DFT results

Crystal & Symmetry & Method & Reflectance (450 nm) [%] & Reflectance (550 nm) [%] & Reflectance (633 nm) [%] & Reflectance (650 nm) [%] \\
\hline
Mo$_{3}$V$_{2}$Ti$_{2}$ & R$\bar{3}$m, No. 166 & r2SCAN meta-GGA & 55 & 56 & 57 & 58 \\